{"formula": "S diffusion hop via Si⁰–Si³⁺–O at the strained SiO2/Si(001) interface (ε = -1.5%, model B, entry 54: d(Si–Si) = 2.34 Å, ∠Si–O–Si = 153°)", "xc": "HSE06 (VASP, on a learned potential's structure, mesh: 2)", "migration barrier [eV]": 3.73}